Computed values

[r2SCAN+rVV10] HfO2:La,H (P21/c monoclinic) with 6.25% cation-site La and 3.12% anion-site H, 0 GPa, Hf30La2O62H2 quasirandom supercell, single configuration: effective coordination of H atoms = 2.8, average bond distance of H to its bonded neighbors = 2.061 angstrom
[r2SCAN+rVV10] HfO2:La,H (P21/c monoclinic) with 3.12% cation-site La and 1.56% anion-site H, 0 GPa, Hf31LaO63H quasirandom supercell, single configuration: effective coordination of H atoms = 2.8, average bond distance of H to its bonded neighbors = 2.062 angstrom